First-principles data

magnesium zinc sulfide Mg<sub>2</sub>ZnS<sub>3</sub> [Cc]
functional: r2SCAN
modulus of rigidity: 24.6 GPa
Young's modulus of elasticity: 65.5 GPa
Poisson's ratio: 0.33
mass per unit volume: 2.69 g/cc
B: 65.4 GPa
universal anisotropy factor A<sub>U</sub>: 1.2